DFT results

crystal; symmetry; method; result; measured
monoclinic SbSe3; C2; r2SCAN+rVV10; "density 4.88 g/cm³; energy above competing phases 79 meV/atom; cohesive energy 2.83 eV/atom"; -
orthorhombic MgBeO2; Cmc21; r2SCAN; "density 3.22 g/cm³; energy above competing phases 110 meV/atom; cohesive energy 5.66 eV/atom"; -
rhombohedral Ti2MoCrB8; R3m; r2SCAN; "density 5.37 g/cm³; energy above competing phases 21 meV/atom; cohesive energy 6.40 eV/atom; states at Fermi level 0.30 per eV per atom"; -
Ba3SiSe5; P63mc; r2SCAN; "density 4.35 g/cm³; energy above competing phases 93 meV/atom; cohesive energy 4.37 eV/atom"; Ba3SiSe5 (orthorhombic, Pnma): density = 5.035 g/cm³ (calculated from X-ray cell)
trigonal InSi2Sb; P-3m1; r2SCAN+rVV10; "density 4.80 g/cm³; energy above competing phases 250 meV/atom; cohesive energy 3.62 eV/atom; states at Fermi level 0.26 per eV per atom"; -
triclinic Mg3IrO5; P-1; r2SCAN; "density 6.00 g/cm³; energy above competing phases 88 meV/atom; cohesive energy 5.15 eV/atom"; -
rutile TeO2; -; r2SCAN; "density 6.10 g/cm³; cohesive energy 3.37 eV/atom; states at Fermi level 0.026 per eV per atom"; "TeO2 (P41212): cohesive energy = 3.495 eV per atom; TeO2 (paratellurite, P41212): density = 6 g/cm³ (293 K)"
tetragonal NaSrNbVO6; I4122; r2SCAN; "density 4.93 g/cm³; cohesive energy 5.96 eV/atom; states at Fermi level 0.099 per eV per atom"; -
orthorhombic Zn2O; Cmc21; r2SCAN; "density 6.18 g/cm³; energy above competing phases 28 meV/atom; cohesive energy 2.99 eV/atom; states at Fermi level 0.08 per eV per atom"; -
hexagonal Ba3CrS5; P63/mcm; r2SCAN; "density 4.61 g/cm³; energy above competing phases 74 meV/atom; cohesive energy 4.55 eV/atom; states at Fermi level 0.07 per eV per atom"; -
monoclinic Li2Cu3O4; C2/m; r2SCAN+U; "density 5.22 g/cm³; energy above competing phases 14 meV/atom"; -
monoclinic Be2GaAl5Si2N10; P21; r2SCAN; "density 3.59 g/cm³; energy above competing phases 34 meV/atom"; -